DFT results

Crystal; Case; Functional; Remark; Isotropic hyperfine interaction constant of the ¹⁷O nucleus [MHz]; Principal ¹⁷O HFCC (smallest in magnitude) [MHz]; Oxygen-17 principal hyperfine parameter A of intermediate magnitude [MHz]; Largest-magnitude principal value of the ¹⁷O hyperfine tensor [MHz]
InGaZnO4 (amorphous, low density, 5.24 g/cm³); "O atom (neighbours Ga at 1.87 Å (which has 4 O), Ga at 1.88 Å (3 O), In at 2.12 Å (5 O); 3.14 Å from the defect) at an O vacancy holding one H (charge 0; as H on metal; the missing O was bonded to 1 Ga and 2 Zn; nearest metals Ga at 1.8 Å, Zn at 1.9 Å, Zn at 2.1 Å, Zn at 2.8 Å and Zn at 3.8 Å)"; HSE06 on r2SCAN geometries; "not checked against measurements; a learned potential made the glass; it may ionize in a larger cell; this form is never the stable one in HSE06"; -43.7; -38.7; -39.0; -53.5
Ga2O3 in the amorphous phase; "O atom (neighbours Ga at 1.84 Å (which has 4 O), Ga at 1.95 Å (4 O), Ga at 2.06 Å (5 O); 3.09 Å from the defect) at an O vacancy holding one H (charge 0; as H on metal; the missing O was bonded to 3 Ga; nearest metals Ga at 1.6 Å, Ga at 2.0 Å, Ga at 2.1 Å, Ga at 3.3 Å and Ga at 3.4 Å)"; r²SCAN; "not checked against measurements; a learned potential made the glass; this form is never the stable one in HSE06"; -54.6; -46.6; -46.9; -70.3